Simulation summary

Calculations on a zirconium substitutional on germanium (Zr_{Ge}) in tetragonal germania with HSE06 yield a closest zirconium–oxygen distance, charge state 0 of 2.03 angstrom and a displacement of Zr from the lattice site in charge state 0 of 0.01 angstrom.

With HSE06 (relaxed in HSE06), we obtain for two H on one O site, (2H)_O, in amorphous InGaZnO4 with a low density of 4.75 g/cm³ (averaged over sites) (remark: a learned potential made the glass; not checked against measurements; a larger cell would probably lower r2SCAN's barrier at some sites) a lowest single-step barrier for H2 formation from two metal-bound H atoms in charge state 0 of 1.32 eV and a minimum activation barrier for one-step conversion of two M–H bonds to one M–H bond and one O–H bond at charge 0 of 1.39 eV.

With HISS, we obtain for substitutional N at the O site in a-InGaZnO with In:Ga:Zn = 1:1:2 (fourfold O site in the pristine host, with Ga at 1.90 Å, Zn at 2.08 and 2.25 Å, and In at 2.09 Å) (remark: a learned potential made the glass; not checked against measurements, and a related check on crystals missed; one site in one model) an energy change on filling the oxygen vacancy from ½N2 (charge 0 before and -1 after, Fermi level at the conduction band edge, negative if favourable) of -0.58 eV and an energy change on filling the oxygen vacancy from ½N2 (charge +2 before and -1 after, Fermi level at the conduction band edge, negative if favourable) of -1.40 eV.

Calculations on an ordered monolayer of the phosphonic acid C12H27O3P (R-PO(OH)2 → RPO3* + H2, R = dodecyl) on bare Cu(111) surface with BEEF-vdW on rev-vdW-DF2 geometries (remark: not checked against measurements; a small difference, which magnifies errors; at one density or more, includes a rearrangement of the surface; at one density or more, without spin, though the layer may be magnetic) yield a differential reaction energy per molecule from 4.55 to 5.21 molecules/nm² (negative = favorable) of 2.7 eV.

Calculations on tetrakis(dimethylamido)hafnium adsorbed on a full inhibitor layer of trimethoxy(propyl)silane (bound by Si(nPr)(OMe)3 + H* → SiC5H13O2* + CH4O; 2.8 per nm²) on OH-terminated amorphous SiO2 (4.1 OH nm⁻²) (1.45 nm² supercell) with transition-state theory on optB88-vdW//r2SCAN+rVV10 (remark: not checked against measurements; one patch of a glass that a learned potential made; the slab has a lower form; with estimated vibrations) yield a decadic logarithm of the molecular desorption rate constant in s⁻¹ at 150 °C of 9.2, a decadic logarithm of the molecular desorption rate constant in s⁻¹ at 250 °C of 11.1 and a decadic logarithm of the molecular desorption rate constant in s⁻¹ at 350 °C of 12.4.

With r2SCAN, we obtain for an In atom (bonded to 6 O; 2.76 Å from the defect) at interstitial H (charge -1; as H on metal; nearest metals Zn at 1.6 Å, In at 1.9 Å, Zn at 2.4 Å, Zn at 2.7 Å and In at 2.8 Å) in In-Zn-O in the amorphous phase (In:Zn at. ratio 1:1) (remark: not checked against measurements; a learned potential made the glass; usually not the lowest form at this charge; without the cell's charged background, about 0.2 eV higher per unit of positive charge; with the core hole its sign may differ) an In 1s binding energy shift in the initial-state approximation, relative to the In mean in the pristine film of -0.23 eV and an In 1s binding energy shift in the initial-state approximation, relative to the same atom without the defect of 0.04 eV.

With harmonic transition-state theory on optB88-vdW//rev-vdW-DF2, we obtain for the elementary step Al(C2H5)3* + TaF5* → Al(C2H5)3F* + TaF4* on Al-terminated Al3Ta(110) (remark: the same calculation in rev-vdW-DF2 missed its lab check on barriers; only an estimate, as no saddle converged; further bonds break past the saddle) a base-10 logarithm of the per-site forward rate constant in s⁻¹ at 200 °C and unit coverages of 11.7, a base-10 logarithm of the per-site forward rate constant in s⁻¹ at 300 °C and unit coverages of 12.0, a base-10 logarithm of the per-site forward rate constant in s⁻¹ at 400 °C and unit coverages of 12.1 and a log10 of the reverse rate constant in s⁻¹ at 300 °C, per site at unit coverages of 6.7.

With harmonic transition-state theory on rev-vdW-DF2, we obtain for the CH3N(C)CH2* + O* → CH3N(C)CH* + OH* step on the (0001) surface of Ru (remark: this method missed its lab check on barriers) a base-10 logarithm of the per-site forward rate constant in s⁻¹ at 200 °C and unit coverages of -2.2, a base-10 logarithm of the per-site forward rate constant in s⁻¹ at 300 °C and unit coverages of 0.5, a base-10 logarithm of the per-site forward rate constant in s⁻¹ at 400 °C and unit coverages of 2.4 and a log10 of the reverse rate constant in s⁻¹ at 300 °C, per site at unit coverages of 5.6.

With optB88-vdW//rev-vdW-DF2, we obtain for the reaction CpH* → (Cp)* + H* on Rh(111) precovered with 7.9 CO per nm² (surface cell area 1.01 nm²) (remark: the same calculation in rev-vdW-DF2 missed its lab check on clean surfaces' barriers) an activation energy from the adsorbed reactant of 0.35 eV, a reverse activation barrier from the separately adsorbed products of 0.77 eV and a transition-state destabilization relative to the clean surface, both energies referenced to the gas (positive = less stable) of 0.33 eV.

Calculations on an interstitial iridium atom (Ir_{i}) in silicon-I (charge 0, spin 1/2, about Cs symmetry, nucleus: Si with 4 Si at 2.33 to 2.37 Å, 2.33 Å from the atom with the most spin) with PBEsol on HSE06 geometries (remark: the isotropic part lacks core polarization) yield an isotropic hyperfine constant a(²⁹Si) of 5.62 MHz and a ²⁹Si dipolar hyperfine coupling T (A∥ = a_iso + 2T) of 0.39 MHz.

With r2SCAN+rVV10 + harmonic transition-state theory on rescaled r2SCAN geometries and vibrations, we obtain for interstitial chlorine (Cl_{i}) diffusion in cubic tungsten in #229 (remark: not checked against measurements; most of the impurity would be trapped at vacancies, so a measured diffusivity would be lower) a log10 diffusivity (m²/s, T = 100 °C) of -9.5, a log10 diffusivity (m²/s, T = 400 °C) of -8.4, a log10 diffusivity (m²/s, T = 800 °C) of -7.9, a diffusion E_a (local Arrhenius slope, 400 °C) of 0.18 eV and a log₁₀ of the diffusivity prefactor in m²/s at 400 °C of -7.1.

Calculations on an O atom (bonded to 2 In, 1 Ga and 1 Zn; 3.16 Å from the defect) at an O vacancy holding one H (charge -1; as H on metal; the missing O was bonded to 3 In; nearest metals In at 1.9 Å, In at 2.2 Å, In at 2.4 Å, In at 2.5 Å and Ga at 3.6 Å) in amorphous In-Ga-Zn-O (In:Ga:Zn = 5:1:6) with HSE06 on r2SCAN geometries (remark: such values missed their lab check; a learned potential made the glass; it may ionize in a larger cell; metals trap two of the electrons, and in HSE06 such forms are almost never as stable as charge +1; includes a lasting rearrangement of the glass) yield a C_Q(¹⁷O) of -2.91 MHz.

Calculations on a pair made of a missing zinc atom and a silicon substitutional on zinc (v_{Zn}–Si_{Zn}) in wurtzite zinc(II) oxide (charge +1, spin 1/2, about C1 symmetry, nucleus: Zn with 4 O at 1.94 to 2.00 Å, 2.0 Å from the atom with the most spin, the lower in isotropic coupling's size of 2 such) with HSE06 (remark: the isotropic part lacks core polarization) yield a ⁶⁷Zn principal hyperfine coupling constant (smallest in magnitude) of -15.4 MHz, an intermediate-magnitude principal value of the ⁶⁷Zn hyperfine tensor of -16.6 MHz and a principal component of A(⁶⁷Zn) with the largest absolute value of -20.9 MHz.

Calculations on the reaction of Rh(CH2CHCH2)3 with N2H4 to form Rh(CH2CHCH2)2(NH2NH) and CH3CHCH2 in the gas phase with transition-state theory with Eckart tunneling on ωB97M-V//ωB97X-D3(BJ) (remark: this method missed its lab check on rates) yield a log10 P_rxn (per collision, T = 100 °C, high-pressure limit) of -15.6, a log10 P_rxn (per collision, T = 200 °C, high-pressure limit) of -13.6, a log10 P_rxn (per collision, T = 300 °C, high-pressure limit) of -12.3 and a log10 P_rxn (per collision, T = 400 °C, high-pressure limit) of -11.3.

Calculations on tetragonal Ni2BaP4 (r2SCAN lattice parameters and atomic positions) with PBEsol + Boltzmann transport with a constant mean free path (remark: the same calculation in r2SCAN missed its lab check) yield an ordinary Hall coefficient R_0 at 295 K in a weak field parallel to a (negative for electron-like carriers) of 3.66 ×10⁻¹⁰ m³/C, a R_H (ordinary, B → 0, B ∥ c, T = 295 K, negative if electron-like) of 4.79 ×10⁻¹⁰ m³/C and a directional mean of the ordinary Hall coefficient for ω_cτ ≪ 1 at 295 K (R_H < 0 for electrons) of 4.04 ×10⁻¹⁰ m³/C.

Calculations on an In atom (with a share of the trapped electrons; neighbours O at 2.06, 2.24 and 2.29 Å; H at 2.13 Å; nearest metal In at 2.75 Å; 1.7 Å from the defect) at an O vacancy holding one H (charge -1; as H on metal; the missing O was bonded to 3 In; nearest metals In at 1.7 Å, In at 2.1 Å, In at 2.3 Å, Ga at 3.0 Å and Zn at 3.1 Å) in amorphous In-Ga-Zn-O (In:Ga:Zn = 4:2:3) with r2SCAN ΔSCF (remark: not checked against measurements; a learned potential made the glass; it may ionize in a larger cell; metals trap two of the electrons, and in HSE06 such forms are almost never as stable as charge +1; without the cell's charged background, about 0.2 eV higher per unit of positive charge) yield a core-electron binding energy shift ΔCEBE of In 3d from the In mean in the defect-free film of -0.39 eV.

Calculations on the isolated neutral Li–Mo diatomic system (lowest-energy electronic solution found, classical scattering integral over the repulsive part of the pair potential, energy as E_CM) with scalar-relativistic r2SCAN (remark: not checked against measurements) yield a momentum-transfer cross section at 100 eV of 1.98 Å², a momentum-transfer cross section at 300 eV of 1.02 Å², a momentum-transfer cross section at 1000 eV of 0.441 Å² and a momentum-transfer cross section at 3000 eV of 0.167 Å².

Calculations on the gas-phase reaction [ZnMeF]2 → 2 ZnMeF with ωB97M(2)//PBE0-D3(BJ) (remark: not checked against measurements) yield a ΔH_diss at 298 K of 111.0 kJ mol⁻¹.

Calculations on Mo in place of one Ir atom 4.4 Å below the Al/Ir-terminated IrAl(110) surface with r2SCAN+rVV10 on rescaled rev-vdW-DF2 geometries (remark: the same calculation in rev-vdW-DF2 missed its lab check on pure metals) yield a Mo_Ir defect formation energy with chemical potentials from solid Mo and solid Ir of 2.39 eV.

Calculations on O_i at the (10-12) twin boundary in WC-type TaN (one solute per 0.69 nm² of boundary area) with PBEsol (remark: not checked against measurements) yield a Rice-Wang strengthening energy per solute atom (positive = strengthening, negative = embrittling), solute in its most stable site on either fracture surface of -2.46 eV.

Calculations on an yttrium substitutional on lanthanum (Y_{La}) in A-type lanthana (spin-polarized, total moment 0 μB at charge state 0 and 1 μB at charge state -1) with r2SCAN (remark: one charge would lose its carrier to a band; from an extrapolated curve; such values missed their lab check) yield a Franck–Condon energy E_FC in final charge state -1, from the ground-state geometry of initial charge state 0 of 0.71 eV and a HR factor, q = -1, starting at the q = 0 geometry of 24.

Calculations on MoH2(cyclo[C(CH2CH2)CHCHCHCH])(EtCp) adsorbed on Mo(110) with rev-vdW-DF2 yield a shortest bond from adsorbate Mo to surface Mo of 2.65 angstrom, a shortest adsorbate-to-substrate C–Mo bond distance of 2.18 angstrom, a shortest adsorbate-to-substrate H–Mo bond distance of 1.90 angstrom, a length of the longest Mo-C bond within the adsorbed species of 2.50 angstrom, a length of the longest Mo-H bond within the adsorbed species of 2.00 angstrom and a length of the longest C-H bond within the adsorbed species of 1.16 angstrom.

With LAK on r2SCAN geometries, we obtain for an O atom (bonded to 2 In and 2 Zn at 1.93 to 2.20 Å) in In-Zn-O in the amorphous phase (In:Zn at. ratio 1:5) (quenched structure 2, no defects) (remark: such values missed their lab check; a learned potential made the glass; the sign means little, as η is near 1) a C_Q(¹⁷O) of -2.57 MHz.

Calculations on gaseous Al(C5Me5)Me (name: methyl(pentamethylcyclopentadienyl)aluminium) with ωB97M-V//ωB97X-D3(BJ) yield an energy of the relaxed cation relative to the cation at the neutral geometry of -1.02 eV and an energy of the relaxed, rearranged anion relative to the anion at the neutral geometry of -0.55 eV.

Calculations on the gas-phase electron-impact dissociative ionization GeOBr2 + e⁻ → O⁺ + GeBr2 + 2e⁻ with CCSD(T)//ωB97X-D3(BJ) (remark: not checked against measurements) yield a 0 K thermochemical threshold energy of 17.02 eV.

With ωB97M-V//ωB97X-D3(BJ), we obtain for gaseous Mo(CO) (name: carbonylmolybdenum) (remark: a ground state's spin is unsure; spin-contaminated) a Mo 5s weight in the excess-electron MO of the relaxed anion of 80 %, a Mo 4d weight in the excess-electron MO of the relaxed anion of 4 %, a contribution from outside the free atoms' occupied shells to the extra electron's orbital in the optimised anion of 13 % and an RMS radius of the excess-electron orbital in the relaxed anion of 2.7 angstrom.

Calculations on the reaction NH2* + triazole → C2H2N3* + NH3 (triazole = 1,2,4-triazole) on a-Si3N4 with 4.3 NH2/nm² and 4.3 NH/nm² (1.16 nm² supercell) with optB88-vdW//r2SCAN+rVV10 (remark: r2SCAN+rVV10 missed its lab check on barriers; a lower path may exist; its edge-sharing tetrahedra may be unusually reactive; one patch of a glass that a learned potential made; the slab has a lower form) yield an activation barrier relative to the adsorbed state of 1.35 eV and an E_TS relative to the separated reactants of 0.21 eV.

With rev-vdW-DF2, we obtain for MoF4/β-Mo2N(001) (mixed Mo/N termination) (remark: this method missed its lab check on binding energies) a ΔG_ads (harmonic approximation, 200 °C, 10 Pa) of -3.74 eV, a ΔG_ads (harmonic approximation, 300 °C, 10 Pa) of -3.41 eV and a ΔG_ads (harmonic approximation, 400 °C, 10 Pa) of -3.09 eV.

With transition-state theory on PBE0-D3(BJ) with Lindemann falloff, we obtain for the gas-phase reaction Al(CH3CH(CH2)CH3)I2 → Al(CH3)I2 + CH3CHCH2 (remark: the same calculation in ωB97M-V missed its lab check on main-group rates) a log10 k(T, p) in s⁻¹ for T = 300 °C, p = 100 Pa, bath gas N2 of -0.5.

With PBEsol, we obtain for Pca2₁ HfO2 with 3.12% Sr on cation sites, compensated by vacancies on 1.56% of O sites ((001) epitaxial film, +1% biaxial strain, alloy modeled by one Hf31SrO63 SQS, polarization reversal of 32 formula units along the lowest path found without constraints) (remark: not checked against measurements) a polarization switching barrier of 22.6 meV per formula unit.

With detailed balance with unit sticking on rev-vdW-DF2, we obtain for Mo(N(CH3)2)4 adsorbed on Si-terminated Mo3Si(110) (remark: this method missed its lab check on binding energies; an adsorbed state has a lower form, perhaps behind a barrier) a base-10 logarithm of the desorption rate constant in s⁻¹ at 200 °C of 5.4, a base-10 logarithm of the desorption rate constant in s⁻¹ at 300 °C of 7.5 and a base-10 logarithm of the desorption rate constant in s⁻¹ at 400 °C of 8.9.

Calculations on a pair made of a nitrogen substitutional on oxygen and a nitrogen substitutional on oxygen (N_{O}–N_{O}) in monoclinic hafnia (charge +2, at a 3-fold site of O, C1 symmetry, atom: one of the defect's two N, with 1 N and 3 Hf as neighbours) with r2SCAN (remark: the ground state's spin is unsure) yield a largest eigenvalue of the on-site force-constant matrix (all other atoms held fixed) of 55.0 eV/Å², an on-site IFC (intermediate axis, other atoms fixed) of 13.1 eV/Å² and a smallest eigenvalue of the on-site force-constant matrix with all other atoms held fixed of 9.01 eV/Å².